Simulation summary

Formula; Symmetry; Case; Method; Remark; Magnetization M [μB/atom]; experimental value
L12 FeCu3; -; -; DFT (r2SCAN); not the ground state; 0.75; -
monoclinic Li2PdCrO4; C2/m; -; DFT (r2SCAN); -; 0.00; -
monoclinic Sc2Fe4O9; P21/c; -; PBE+U; -; 0.00; -
tetragonal VFeN2; P-4m2; -; DFT-PBEsol; -; 0.15; -
cubic Ce3InO; Pm-3m; -; r²SCAN+rVV10; -; 0.63; -
Cu2FeSnSe4; I-42m; -1% uniaxial strain along [110]; DFT-PBEsol; -; 0.45; -
TiTaCo6; P4/mmm; +4.5% biaxial strain in the (100) plane, other dimensions held; DFT-PBE; -; 0.57; -
tetragonal BaMnSn2; I4/mmm; -; BLYP; -; 0.00; -
VCl3; -; free-standing 2D crystal, under an in-plane biaxial strain of -1.2%; DFT (LDA); -; 0.50; -
cubic perovskite NdCoO3; Pm-3m; -; DFT (LDA); doubtful; 0.67; -
brezinaite (Cr3S4); C2/m; -; DFT-PBEsol; not the ground state; 1.35; -
cubic Mn4Ni3Pd; Im-3m; under 12 GPa pressure; DFT (r2SCAN); -; 0.02; -
monoclinic Cr2GaAs; P21; -; DFT (LDA); -; 0.16; -
Ca7FePt2O12; R32; -; PBE+U; -; 0.18; -
Pb2FeTaO6; Fm-3m; spins alternating (111) planes; DFT (r2SCAN); -; 0.00; -
MgCuGaAl3O8; R3m; -; DFT-PBEsol; -; 0.07; -
rhombohedral BaMn2HfO6; R3; -; DFT-PBEsol; -; 0.20; -
colquiriite-type LiCaCrF6; -; FM; DFT-PBEsol; -; 0.33; -
hexagonal Mn3Fe3Pb2; P-6m2; cell parameters taken from Mn3Fe3Sn2; DFT (r2SCAN); -; 1.86; -
Co; Fm-3m; -; DFT-PBEsol; -; 1.63; saturation moment per atom = 1.7 μB (close-packed cubic)
orthorhombic TiVO4; Imm2; -; DFT-PBE; -; 0.17; -
α-NaFeO2-type LiNiO2; -; (0001)-plane biaxial strain: -1.5%; DFT-PBE; -; 0.25; -
IrCo; R-3m; +1.6% uniaxial strain along [11-20]; DFT-PBE; not the ground state; 0.86; -
D03 Fe3Al; -; under 2.5 GPa pressure; DFT-PBEsol; -; 1.43; Fe3Al (Fm-3m) at ambient pressure: saturation moment per atom = 1.3 μB